Simulation summary

Calculations on ordered Si<sub>0.375</sub>Ge<sub>0.625</sub> [P-43m] ((001)-plane biaxial strain: +1%, cell clamped out of plane) with PBE yield an E<sub>strained</sub> − E<sub>unstrained</sub> of 2.382 meV atom⁻¹ and an avg. in-plane stress (+ = tension) of 1.651 GPa.
With PET-OMat-S (machine-learned potential), we obtain for La<sub>3</sub>TiAl<sub>2</sub>O<sub>9</sub> [P4/mmm] (+1% strain applied along the [110] axis) an E<sub>strained</sub> − E<sub>unstrained</sub> of 0.968 meV atom⁻¹ and a σ<sub>uniaxial</sub> (tensile > 0) of 2.675 GPa.
Calculations on TaW<sub>3</sub>GeSi<sub>7</sub> [Cm] (+3% strain applied along the [010] axis) with PBE yield an E<sub>strained</sub> − E<sub>unstrained</sub> of 9.856 meV atom⁻¹ and a σ<sub>uniaxial</sub> (tensile > 0) of 7.692 GPa.
Calculations on MgTe (magnesium telluride) [Fm-3m] (+2% [111] uniaxial strain, lateral dimensions fixed) with r²SCAN+D3(BJ)+SOC yield an E<sub>strained</sub> − E<sub>unstrained</sub> of 3.098 meV atom⁻¹ and a σ<sub>uniaxial</sub> (tensile > 0) of 1.906 GPa.
Calculations on NbWMo<sub>2</sub>Se<sub>8</sub> [Imm2] (+0.75% biaxial strain parallel to (010)) with PBE+D3(BJ) yield an E<sub>strained</sub> − E<sub>unstrained</sub> of 1.413 meV atom⁻¹ and an avg. in-plane stress (+ = tension) of 1.592 GPa.
With rigid-ion Morse (force field), we obtain for ordered Mg<sub>0.5</sub>Zn<sub>0.5</sub>O [Cm] (+1.5% biaxial strain parallel to (001)) an E<sub>strained</sub> − E<sub>unstrained</sub> of 2.471 meV atom⁻¹ and an avg. in-plane stress (+ = tension) of 2.201 GPa.
Calculations on ordered PdGe<sub>0.5</sub>Si<sub>0.5</sub> [Pmc2<sub>1</sub>] (-1% strain applied along the [001] axis) with MACE-MPA-0 (machine-learned potential) yield an E<sub>strained</sub> − E<sub>unstrained</sub> of 0.673 meV atom⁻¹ and a σ<sub>uniaxial</sub> (tensile > 0) of -1.393 GPa.
With PBE, we obtain for ScBSe<sub>3</sub> [I-4m2] ((001)-plane biaxial strain: +3%, cell clamped out of plane) an E<sub>strained</sub> − E<sub>unstrained</sub> of 21.98 meV atom⁻¹ and an avg. in-plane stress (+ = tension) of 5.591 GPa.
With SevenNet-l3i5 (machine-learned potential), we obtain for ordered In<sub>0.5</sub>Al<sub>0.5</sub>N [P3m1] (-0.5% strain applied along the [0001] axis) an E<sub>strained</sub> − E<sub>unstrained</sub> of 0.255 meV atom⁻¹ and a σ<sub>uniaxial</sub> (tensile > 0) of -1.225 GPa.
Calculations on ordered Ga<sub>0.6</sub>Al<sub>0.4</sub>P [Cm] (-2% strain applied along the [100] axis) with GFN1-xTB (tight binding) yield an E<sub>strained</sub> − E<sub>unstrained</sub> of 3.275 meV atom⁻¹ and a σ<sub>uniaxial</sub> (tensile > 0) of -2.400 GPa.
With PET-OMat-S (machine-learned potential), we obtain for ordered Sc<sub>0.5</sub>Al<sub>0.5</sub>N [Cm] (+3% strain applied along the [001] axis) an E<sub>strained</sub> − E<sub>unstrained</sub> of 2.203 meV atom⁻¹ and a σ<sub>uniaxial</sub> (tensile > 0) of 2.181 GPa.
Calculations on Ti<sub>2</sub>InCN<sub>2</sub> [Cm] (-1% strain applied along the [100] axis) with PBE yield an E<sub>strained</sub> − E<sub>unstrained</sub> of 0.547 meV atom⁻¹ and a σ<sub>uniaxial</sub> (tensile > 0) of -1.362 GPa.
Calculations on TiSnS4 [Imma] (-1.5% biaxial strain in the (001) plane) with PBE yield an E<sub>strained</sub> − E<sub>unstrained</sub> of 2.633 meV atom⁻¹ and an avg. in-plane stress (+ = tension) of -1.191 GPa.
With PET-OMAD-S (machine-learned potential), we obtain for Ti<sub>2</sub>V<sub>2</sub>CN [C2/m] (+0.5% biaxial strain parallel to (001)) an E<sub>strained</sub> − E<sub>unstrained</sub> of 0.820 meV atom⁻¹ and an avg. in-plane stress (+ = tension) of 2.370 GPa.
With PET-OMat-S (machine-learned potential), we obtain for Sn3SiO8 [Pmmm] (+2% biaxial strain in the (010) plane, other dimensions held) an E<sub>strained</sub> − E<sub>unstrained</sub> of 13.49 meV atom⁻¹ and an avg. in-plane stress (+ = tension) of 8.910 GPa.
Calculations on Nb<sub>2</sub>O<sub>5</sub> (niobium pentoxide) [Pmm2] (-0.8% biaxial strain parallel to (010)) with PBEsol yield an E<sub>strained</sub> − E<sub>unstrained</sub> of 2.590 meV atom⁻¹ and an avg. in-plane stress (+ = tension) of -3.871 GPa.
Calculations on fluorite cadmium fluoride [Fm-3m] ((111)-plane biaxial strain: +2.4%, cell clamped out of plane) with LDA yield an E<sub>strained</sub> − E<sub>unstrained</sub> of 10.17 meV atom⁻¹ and an avg. in-plane stress (+ = tension) of 5.736 GPa.
Calculations on MoGeSi [I4mm] (-2% biaxial strain in the (001) plane) with PET-MAD-S 1.6 (machine-learned potential) yield an E<sub>strained</sub> − E<sub>unstrained</sub> of 14.66 meV atom⁻¹ and an avg. in-plane stress (+ = tension) of -8.294 GPa.
Calculations on ordered W<sub>0.5</sub>Mo<sub>0.5</sub>O<sub>3</sub> [P2<sub>1</sub>] (+2% biaxial strain parallel to (001)) with PBEsol yield an E<sub>strained</sub> − E<sub>unstrained</sub> of 4.058 meV atom⁻¹ and an avg. in-plane stress (+ = tension) of 3.142 GPa.
With PBEsol, we obtain for GeSi<sub>2</sub>O<sub>6</sub> [C222] (+0.5% strain applied along the [010] axis) an E<sub>strained</sub> − E<sub>unstrained</sub> of 0.037 meV atom⁻¹ and a σ<sub>uniaxial</sub> (tensile > 0) of 0.413 GPa.
With PBEsol, we obtain for RuAl<sub>2</sub> [I4/mmm] (+2% strain applied along the [100] axis) an E<sub>strained</sub> − E<sub>unstrained</sub> of 3.716 meV atom⁻¹ and a σ<sub>uniaxial</sub> (tensile > 0) of 4.442 GPa.
With PET-OMat-S (machine-learned potential), we obtain for rock-salt SnSe [Fm-3m] (+2.4% biaxial strain in the (110) plane) an E<sub>strained</sub> − E<sub>unstrained</sub> of 7.872 meV atom⁻¹ and an avg. in-plane stress (+ = tension) of 1.815 GPa.
Calculations on Ga4AlAsPSb3 [Cm] (+3% uniaxial strain along [001]) with r2SCAN yield an E<sub>strained</sub> − E<sub>unstrained</sub> of 8.495 meV atom⁻¹ and a σ<sub>uniaxial</sub> (tensile > 0) of 3.475 GPa.
Calculations on a sheet of Ga2SeS (-1% uniaxial strain along a shortest lattice vector) with PET-OMat-S (machine-learned potential) yield an E<sub>strained</sub> − E<sub>unstrained</sub> of 0.707 meV atom⁻¹ and a uniaxial stress as force per unit width (positive for tension) of -0.734 N/m.